Simulation summary

MnIr2Al4 (space group No. 166), (0001) face, film thickness 6.7 Å | HSE06 (remark: doubtful) | magnetization M 0.5 μ_B/atom
ThCr2Si2-type RbCo2Se2, (101) face, film thickness 11.0 Å | HSE03 | magnetization M 1.0 μ_B/atom
NbCo6Al5 (space group No. 65), (010) face, film thickness 12.2 Å | PBEsol | magnetization M 0.0 μ_B/atom
CrRu5Al4 (space group No. 123) | r²SCAN | magnetization M 0.1 μ_B/atom